Calculations on substitutional As on the Te site in a sheet of MoTe2 (molybdenum(IV) telluride) (doped with 12.5% arsenic) with r²SCAN yield a largest atomic spin magnetic moment of 0.249 μ_B.
Calculations on the (11-20) surface of Tl2VCS [P-6m2] (6.9 Å film) with PBEsol yield a largest atomic spin magnetic moment of 0.823 μ_B.
With LDA, we obtain for a 2D sheet of ordered Ge0.5Si0.5CrSe3 [#146] (1-layer) a largest atomic spin magnetic moment of 2.819 μ_B.
Calculations on a (010)-oriented surface of HfTiVN3 (hafnium titanium vanadium nitride) [#44] (8.7 Å thick layer) with PBE (remark: doubtful) yield a largest atomic spin magnetic moment of 0.725 μ_B.
With PBEsol, we obtain for a neutral W vacancy in WO3 [Pm-3m] (32-atom cell) (remark: doubtful) a largest atomic spin magnetic moment of 0.728 μ_B.
Calculations on a thin film exposing the (110) face of CuZnO2 (copper zinc oxide) (film thickness ca. 8 Å, Miller indices {110} in the underlying tetragonal lattice, Pb substitution at the outermost Cu positions) with r²SCAN yield a largest atomic spin magnetic moment of 0.519 μ_B.
With PBE, we obtain for barium monoferrite (BaFe2S4) a largest atomic spin magnetic moment of 2.595 μ_B.
With PBEsol, we obtain for a neutral As vacancy in AlAs [Pa-3] (32-atom cell) a largest atomic spin magnetic moment of 0.049 μ_B.
With PBEsol, we obtain for a (110)-oriented surface of VNiSi (vanadium nickel silicide) [#216] (7.7 Å thick layer) a largest atomic spin magnetic moment of 0.000 μ_B.
Calculations on a sheet of Ni2SbPS6 [P31m] (2 layers) with rev-vdW-DF2 yield a largest atomic spin magnetic moment of 0.649 μ_B.
With WC, we obtain for Ta2VMoO6 (tantalum vanadium molybdenum oxide) [#146] a largest atomic spin magnetic moment of 1.863 μ_B.
Calculations on a sheet of α-TiCl3 [R-3] (1 layer) with r²SCAN yield a largest atomic spin magnetic moment of 0.880 μ_B.